Simulation summary

Compound	Symmetry	System	Functional	Remark	Result
Ru5AuGa6	Immm	(001) surface, 19.1 Å film	r2SCAN+rVV10+SOC	-	density of states N(E) averaged over approximately EF ± 0.2 eV 0.502 states/eV per atom
VPt3	-	film, in (001) orientation,, approximately 9 Å in thickness, {0001}-oriented with respect to the parent hexagonal axes	DFT (PBEsol)	-	unit cell dimension a 4.762 Å; cell length b 5.436 Å; average nearest-neighbor distance 2.613 Å; height difference Δz between the highest and lowest atoms 6.714 Å
Ti2ZnN	P63/mmc	Au substituting for Ti, 1 in 16	DFT (PBEsol)	-	density of states N(E) averaged over approximately EF ± 0.4 eV 0.536 states/eV per atom
trigonal CoSi4	P3121	neutral cobalt-site vacancy (V_Co), 30-atom supercell, Si-rich conditions	DFT-LDA	doubtful: it includes the strain energy of another functional's geometry	defect formation enthalpy ΔHf 2.24 eV
PtAg3	-	film, in (010) orientation,, parent-cubic {110} orientation, with a thickness of about 8 Å	BEEF-vdW	-	WF 4.67 eV
tetragonal Sc4Ru3Si	P4/mmm	-	DFT (PBEsol)	-	calculated energy gap 0.00 eV
cubic Sr2RuH6	Fm-3m	(110) slab, slab thickness = 8.0 Å	DFT-LDA	-	CBM depth below vacuum 1.99 eV
Rb2Au6SnSi	R3m	-	DFT (PBEsol)	doubtful: the cell and its end members may not have kept one structure	enthalpy of mixing ΔH_mix from the R3m end members RbAu3Si and RbAu3Sn -6.488 meV atom⁻¹
CaZn2Sn2	P4/nmm	-	HSE06 hybrid DFT	-	density of states N(E) averaged over approximately EF ± 0.4 eV 0.185 states/eV per atom
orthorhombic Sr2Cu3ZnSn4	C222	indium-for-tin substitution (In_Sn) (site 1 of 3), sublattice concentration 1/12	r2SCAN+SOC	doubtful: it includes the strain energy of another functional's geometry	substitution energy E_sub -0.01 eV
Nb14WPt	Cmmm	-	r2SCAN meta-GGA	-	density of states N(E) averaged over approximately EF ± 0.4 eV 0.989 states/eV per atom
orthorhombic VPt2Pd6	Fmmm	-	DFT (PBEsol)	without LO-TO splitting	highest optical phonon frequency at Γ 218 cm⁻¹
karelianite (vanadium sesquioxide)	-	indium-for-vanadium substitution (In_V), sublattice concentration 1/16	r2SCAN meta-GGA	-	density of states N(E) averaged over approximately EF ± 0.4 eV 0.433 states/eV per atom; spin polarisation in the vicinity of the Fermi level 99.42 %; total spin moment ms of the cell 30 Bohr magnetons; largest on-site spin moment 1.704 Bohr magnetons
orthorhombic Nb8Sn3AuC4	Imm2	-	DFT (PBEsol)	-	average volume per atom 15.3 Å^3/atom
RhAl3	P63/mmc	(0001) surface, 7.7 Å film	OFR2	-	WF 3.79 eV
orthorhombic Sr2Au4InSn3	C222	gallium-for-gold substitution (Ga_Au) (site 2 of 3), sublattice concentration 1/12	r2SCAN+SOC	-	density of states N(E) averaged over approximately EF ± 0.4 eV 0.355 states/eV per atom